Crystal, System, Functional, Remark, Sublimation entropy at 298 K and 1 bar [J/(mol K)]
the sublimation 1/2 Zn2(C17H32N3)2(Et)2(s) → ZnC19H37N3(g) (C17H32N3 has SMILES CCN(CC)C(=NC1CCCCC1)[N-]C1CCCCC1), "molecular crystal, space group P-1", rev-vdW-DF2, "this method missed its lab check on differences between like compounds; probably too high, as the crystal has no thermal expansion or disorder; a very soft mode may overstate the entropy and pressure", 308
"sublimation 1/2 In2(C4H11OSi)2(CH2SiMe3)4(s) → InC12H33OSi3(g) (C4H11OSi has SMILES C[Si](C)(C)C[O-], CH2SiMe3 has SMILES C[Si](C)(C)[CH2-])", "molecular crystal, sp. gr. P-1, Z(primitive) = 2, assumed isotypic with the Ga analogue", rev-vdW-DF2, "this method missed its lab check on differences between like compounds; probably too high, as the crystal has no thermal expansion or disorder; a very soft mode may overstate the entropy and pressure", 275
solid Cr(C5H4Me)2, "molecular crystal, space group P21/c, 4 formula units per primitive cell", rev-vdW-DF2, "this method missed its lab check on differences between like compounds; probably too high, as the crystal has no thermal expansion or disorder", 203
transfer of 2 CdBr2 units from the solid to the gas phase as Cd2Br4, "layered structure, space group R-3m, 1 formula unit per primitive cell", rev-vdW-DF2, "this method missed its lab check on differences between like compounds; probably too high, as the crystal has no thermal expansion or disorder; the volume may be wrong, to judge by measurements", 229
solid Pd(C8H5F3NO)2 (C8H5F3NO has SMILES [O-]C(=Cc1ccccn1)C(F)(F)F), 2 formula units per primitive cell of the P-1 molecular crystal, rev-vdW-DF2, "this method missed its lab check on differences between like compounds; probably too high, as the crystal has no thermal expansion or disorder; a very soft mode may overstate the entropy and pressure", 254
solid Pt(cod)(Me)Br, "molecular solid, space group P212121, 4 formula units in the primitive cell", rev-vdW-DF2, "this method missed its lab check on differences between like compounds; probably too high, as the crystal has no thermal expansion or disorder", 197
solid Fe(C5H3BrI)(C5H5) (C5H3BrI has SMILES Brc1c[cH-]cc1I), "molecular solid, space group P212121, 4 formula units in the primitive cell", rev-vdW-DF2, "this method missed its lab check on differences between like compounds; probably too high, as the crystal has no thermal expansion or disorder", 207